Calculated properties

Calculations on a surface N atom (bonded to 2 Si, and to In of the adsorbate; 0.3 Å below the adsorbate-free surface's top heavy atom; one of 3 alike) beside reacted InMe3 (split into In (on N) and 3 × CH3 (on Si)) on clean β-Si₃N₄(0001) slab (θ = 0.67 nm⁻²) with r2SCAN on r2SCAN+rVV10 geometries (remark: the surface is metastable, as it has a lower form; other products may be lower) yield a ground-state Bader charge of N of -2.04 e and a QTAIM charge of N in the presence of the core hole, including the hole's charge of -1.59 e.